First-principles data

Formula, Case, Functional, Remark, Largest recoil energy imparted to any one fluorine atom of the target [eV]
fluorinated monoclinic HfO2(-111) at a coverage of 18.3 F nm⁻², "one impact of a neutral 35 eV Ar atom, incident along the normal, aimed at a point 0.1 Å from the highest Hf atom, on a line that passes 0.54 Å from F 1.8 Å above the top and 0.10 Å from Hf at the top, slab at 0 K", r2SCAN molecular dynamics, "one trajectory, not a mean", 19.20